Computed values

With r2SCAN, we obtain for Mo_Ge in germanium (Ge) a distance from the Mo atom to its nearest neighbour, Ge (charge 0) of 2.49 Å and a displacement of the Mo atom from the lattice site (charge 0) of 0.14 Å.